First-principles data

| Compound | Space group | Case | Method | Remark | Result |
|---|---|---|---|---|---|
| β-brass (CuZn) | Pm-3m | - | DFT-LDA | - | electronic density of states near the Fermi level (within about 0.2 eV) 0.236 states/eV per atom; mean magnitude of the group velocity on the Fermi surface 13.70 10⁵ m/s |
| Li2PtSb | F-43m, No. 216 | - | DFT (PBEsol) | - | electronic density of states near the Fermi level (within about 0.2 eV) 0.298 states/eV per atom; mean magnitude of the group velocity on the Fermi surface 8.331 10⁵ m/s; free-carrier plasma energy averaged over all directions 6.112 eV; ρ0λ averaged over transport directions 11.54 10⁻¹⁶ Ω m² |
| CrN | P63/mmc, No. 194 | in the unit cell of MoN | r2SCAN meta-GGA | doubtful | electronic density of states near the Fermi level (within about 0.2 eV) 0.910 states/eV per atom |
| Bi2Te | P4/nmm | - | PBEsol+D3(BJ) | - | electronic density of states near the Fermi level (within about 0.2 eV) 0.592 states/eV per atom |